DFT results

## Ba2Ti3O8 in Pmmn, (100) surface
DFT-r2SCAN results
surface energy per unit area: 1.11 J m-2

## Y$_3$MnSi$_5$ (yttrium manganese silicide) in P$\bar{6}$2m
DFT-r2SCAN results
largest local moment: 2.98 μ_B
volume magnetization μ$_{0M}$: 0.19 T
abs((N_↑ − N_↓)/(N_↑ + N_↓)) at E$_F$: 5 %
ferromagnetic stabilization energy relative to the lowest competing magnetic order: 32 meV per magnetic atom

## Cs$_2$BaIn$_4$B$_4$N$_4$ in P$\bar{6}$m2
r2SCAN+rVV10 results
mean atomic volume: 24.1 Å³/atom

## BaPdS (barium palladium sulfide) in Immm
DFT-r2SCAN results
mean atomic volume: 28.7 Å³/atom

## Ga$_2$VO$_4$(AsO$_4$) in Amm2
DFT-r2SCAN results
volumetric mass density: 4.81 g/cm^3
decomposition energy ΔE$_d$ (compound minus competing phases): 14 meV per atom
cohesive energy of the solid: 4.97 eV atom⁻¹

## BaNi$_2$P$_4$ (barium nickel phosphide) in P6$_2$22
DFT-r2SCAN results
volumetric mass density: 5.13 g/cm^3
cohesive energy of the solid: 4.26 eV atom⁻¹
DOS at E$_F$: 0.478 per eV per atom

## BaCa3La6Sc4Mg6Ge10H6 in P4mm
DFT-r2SCAN results
formation energy: -0.74 eV atom⁻¹

## LaMoN3 in C2/c
DFT-r2SCAN results
formation energy: -1.11 eV atom⁻¹

## SrSi$_6$N$_8$ in Imm2
DFT-r2SCAN results
volumetric mass density: 3.47 g/cm^3
decomposition energy ΔE$_d$ (compound minus competing phases): -4 meV per atom
cohesive energy of the solid: 5.84 eV atom⁻¹

## Sc$_8$ThN$_9$ (scandium thorium nitride) in I4/mmm
DFT-r2SCAN results
bulk modulus B: 199 GPa

## Zr$_8$C$_7$As$_2$ in P$\bar{3}$m1
DFT-r2SCAN results
volumetric mass density: 6.24 g/cm^3
cohesive energy of the solid: 7.06 eV atom⁻¹
DOS at E$_F$: 0.164 per eV per atom

## Ca$_3$Mg$_2$As$_2$Te$_2$ in R$\bar{3}$m
DFT-HSE06 results
calculated minimum vertical gap between the valence and conduction bands: 2.72 eV
calculated E$_g$^SOC: 1.83 eV

## YAgTe$_2$ (yttrium silver telluride) in P$\bar{4}$2$_1$m, (102) face
r2SCAN+rVV10 results
surface energy per unit area: 0.58 J m-2

## lanthanum niobate in P2/c
r2SCAN+rVV10 results
bulk modulus B: 149 GPa
measured: LaNbO4 (C2/c): bulk modulus 111 GPa

## Zn$_2$Sn$_3$Ta$_2$O$_{13}$ (zinc tin tantalum oxide) in P$\bar{1}$
DFT-r2SCAN results
modulus of rigidity (G): 77 GPa
Young's modulus E: 204 GPa

## Na2LiSn3N3 in Cmc21
r2SCAN+rVV10 results
modulus of rigidity (G): 34 GPa
Young's modulus E: 85 GPa

## Cs3TeF in Pm-3m
r2SCAN+rVV10 results
bulk modulus B: 20 GPa

## Na$_3$ScGe$_2$Se$_6$ in P312
the study of doping limits (r2SCAN+rVV10, against HSE06's band edges) results
lowest Fermi level attainable by p-type doping, referenced to the VBM: 0.56 eV

## Na$_2$BiSbO$_6$ in P2$_1$/c
DFT-r2SCAN results
decomposition energy ΔE$_d$ (compound minus competing phases): 46 meV per atom

## MgHg2 in P63/mmc
r2SCAN+rVV10 results
formation energy: -0.11 eV atom⁻¹
measured: MgHg2 (I4/mmm): formation enthalpy -60.5 kJ/mol, or -0.209 eV/atom (298 K, Knudsen effusion mass spectrometry)

## intermetallic Fe$_3$Ni in Cmmm
DFT-r2SCAN results
modulus of rigidity (G): 52 GPa
Young's modulus E: 144 GPa

## Al$_8$VMo$_3$N$_{16}$H$_8$ in P6$_3$/mmc
DFT-r2SCAN results
bulk modulus B: 81 GPa

## CdOsO$_4$ (cadmium osmium oxide) in Cmmm
DFT-r2SCAN results
total magnetic moment per atom: 0.00 μ_B/atom

## Ba$_3$SrGe$_2$ (barium strontium germanide) in Pmc2$_1$, (010) face
DFT-r2SCAN results
remark: on (010), with the saddle 0.09 eV below the gas
r2SCAN E$_{act}$ for surface dissociation of NH$_3$ (gas-phase initial state): 0.00 eV

## CsSe$_3$S$_3$ in P1
r2SCAN+rVV10 results
sphericity of the equilibrium crystal shape: 0.91

## Hg2TeS in I-42d
r2SCAN+rVV10 results
modulus of rigidity (G): 13 GPa
Young's modulus E: 36 GPa

## ruthenium dioxide in Pa$\bar{3}$
DFT-r2SCAN results
formation energy: -1.12 eV atom⁻¹
measured: RuO2 (P42/mnm): formation enthalpy -72.8 kcal/mol (298 K)

## intermetallic NiIrGa$_3$ in P3m1
r2SCAN+rVV10 results
formation energy: -0.43 eV atom⁻¹

## Hf$_2$GeSi$_3$ in C2
DFT-r2SCAN results
modulus of rigidity (G): 104 GPa
Young's modulus E: 249 GPa

## Zn$_2$V$_3$O$_8$ (zinc vanadium oxide) in R$\bar{3}$m
r2SCAN+U results
mean atomic volume: 10.8 Å³/atom

## La4Ga2O9 in P21/c
DFT-r2SCAN results
modulus of rigidity (G): 49 GPa
Young's modulus E: 129 GPa

## intermetallic Co$_5$Al$_3$ in P4/mmm, interstitial hydrogen (H$_\text{i}$)
DFT-r2SCAN results
remark: in a cell of 16 atoms
binding energy E$_b$ of one inserted H atom: -0.52 eV
excess volume of the cell with one added H atom over the pristine cell: 1.6 Å^3